Computed values

With r²SCAN, we obtain for Ta7B2 [Pmmn] a net spin moment of 0.00 μB/atom.
With r²SCAN, we obtain for Sc3MoN5 [C2/m] a V/N of 11.4 Å³ per atom.